DFT results

One CO molecule in a-SiO2 (in the ring of 7 Si and 7 O atoms forming one cell's bottleneck, centred 2.22 Å from the nearest atom of the undisturbed network, closest approach 2.55 Å (O to O)) was studied in PBE0-D3(BJ) on r2SCAN+rVV10 geometries (remark: not checked against measurements; a learned potential made the glass), where its barrier to permeation (highest point of the easiest path through the glass, relative to the free gas) equals 0.70 eV and its barrier to diffusion (highest point of the easiest path through the glass, relative to the lowest site) equals 0.97 eV.